r²SCAN gives a (100)-oriented surface of monoclinic Sc2GeTe4 [C2/m] a surface energy of 0.11 J m-2.

r²SCAN predicts that tetragonal LiCoMnO4 [P4_322] has a B0 of 161 GPa.

r²SCAN predicts that orthorhombic FeAl6 [Cmcm] has a total magnetic moment per atom of 0.00 μB/atom.

r²SCAN+rVV10 gives a (311)-oriented surface of monoclinic In2GeI8 [C2/m] a surface energy of 0.15 J m-2.

r²SCAN predicts that triclinic Fe13Ge2 [P-1] has a maximum local magnetic moment of 2.81 μ_B, a net magnetization of 2.17 T, an abs((N_↑ − N_↓)/(N_↑ + N_↓)) at EF of 32 % and an E(lowest non-FM order) − E(FM) of 77 meV per magnetic atom.

HSE predicts that KWSbO6 [Ima2] has a calculated band gap of 4.45 eV.

r²SCAN+rVV10 gives a (11-23)-oriented surface of rhombohedral Ba3Bi2O8 [R-3m] a surface energy of 0.66 J m-2.

r²SCAN gives the (130) surface of ScNi4Si [Cmmm] (no spin) a surface energy of 2.21 J m-2.

r²SCAN gives LiAlO2 [I-42d] a mass density of 2.72 g/cm³, an energy relative to competing phases of 30 meV per atom and an energy of cohesion of 5.65 eV/atom. Experimentally, LiAlO2 (phase not stated) has a density of 2.55 g/cm³.

the RPA on the volume (on r²SCAN's orbitals) predicts that triclinic Al11O15N [P1] has an equilibrium volume V0 within the random phase approximation (RPA) of 9.29 A^3/atom.

r²SCAN+rVV10 gives a (001)-oriented surface of triclinic C18H5BO2NSClF10 [P-1] a surface energy of 0.13 J m-2.

PBEsol+DMFT at 600 K with a fixed double counting predicts that orthorhombic NiIrSi [Pnma] (double counting: fixed, bands: pbesol, kelvin: 600) has a proportion of states on the magnetic ions at the poorer edge of the DMFT band gap, defined as 0 if the gap is absent or set by a broad band of 0.00 %.

r²SCAN gives Zn4TeSe3 [R3m] a modulus of rigidity of 29 GPa and a Young's modulus E of 74 GPa.

r²SCAN predicts that Al2PN [R-3m] has a total magnetic moment per atom of 0.00 μB/atom.

r²SCAN predicts that hexagonal Ti5As3 [P6_3/mcm] (remark: the magnetic order is undecided) has a maximum local magnetic moment of 0.36 μ_B, a net magnetization of 0.13 T, an abs((N_↑ − N_↓)/(N_↑ + N_↓)) at EF of 29 % and an E(lowest non-FM order) − E(FM) of 3 meV per magnetic atom.

r²SCAN+U+rVV10 predicts that garnet-type Co3Al2Si3O12 has a mass density of 4.51 g/cm³ and an energy relative to competing phases of -2 meV per atom.

r²SCAN+rVV10 gives hexagonal Y3GeN2 [P6_3/mmc] a mass density of 5.80 g/cm³, an energy relative to competing phases of 108 meV per atom, an energy of cohesion of 6.03 eV/atom and a D(EF) of 0.17 per eV per atom.

r²SCAN predicts that tetragonal GdCo4Sn6 [I-42m] has a modulus of rigidity of 56 GPa and a Young's modulus E of 143 GPa.

r²SCAN gives Ca5Y3Mn3Ti5O24 [P1] a B0 of 172 GPa.

r²SCAN gives TiNb2C2 [C2/c] a formation energy per atom of -0.70 eV/atom.

r²SCAN predicts that hexagonal K2NaAs [P6_3/mmc] has a calculated band gap of 0.63 eV.

r²SCAN gives tetragonal Ca2Ga7Ge [P-4m2] a mass density of 5.27 g/cm³, an energy relative to competing phases of 47 meV per atom, an energy of cohesion of 3.16 eV/atom and a D(EF) of 0.21 per eV per atom.

r²SCAN gives rhombohedral ScCo4Ge6 [R-3m] a mean atomic volume of 14.2 A^3/atom.

an optimally tuned hybrid (PBE-based, with a spin-orbit correction) predicts that monoclinic ordered Ga0.25Al0.75N [Pm] has a calculated band gap indirectness (E_dir − Eg) from the optimally tuned hybrid of 0.00 eV.

r²SCAN gives rhombohedral Fe3Al2 [R-3m] a maximum local magnetic moment of 2.34 μ_B, a net magnetization of 1.09 T, an abs((N_↑ − N_↓)/(N_↑ + N_↓)) at EF of 22 % and an E(lowest non-FM order) − E(FM) of 4 meV per magnetic atom.

r²SCAN gives monoclinic Ra3Ge4P6 [P2_1/m] a mass density of 5.51 g/cm³, an energy relative to competing phases of 12 meV per atom and an energy of cohesion of 3.74 eV/atom.

r²SCAN+rVV10 gives orthorhombic BaBr2 [Pnma] a formation energy per atom of -2.56 eV/atom. Experiment gives it a formation enthalpy of -180.4 kcal/mol (298 K).

r²SCAN gives tetragonal Li2CaSiS4 [I-42m] a mass density of 2.26 g/cm³, an energy relative to competing phases of 9 meV per atom and an energy of cohesion of 4.24 eV/atom.

r²SCAN predicts that orthorhombic Mn2Be3B2 [Cmmm] has a maximum local magnetic moment of 1.56 μ_B, a net magnetization of 0.00 T, an abs((N_↑ − N_↓)/(N_↑ + N_↓)) at EF of 0.00 % and an E(lowest non-FM order) − E(FM) of -41 meV per magnetic atom.

r²SCAN+rVV10 predicts that rhombohedral Na3Ag3Bi2 [R-3m] has a calculated minimum vertical gap between the valence and conduction bands of 0.58 eV.

r²SCAN with independent particles and HSE06's gap, at long wavelengths predicts that orthorhombic CaB2C6 [Fmm2] (gap: HSE06, wavelength: 589, thickness: 500) has a static refractive index in the independent-particle approximation of 3.04 and a Δn(ω→0) in the IPA of 1.509.

r²SCAN predicts that cubic Cr3Pt [Pm-3n] has a total magnetic moment per atom of 0.00 μB/atom.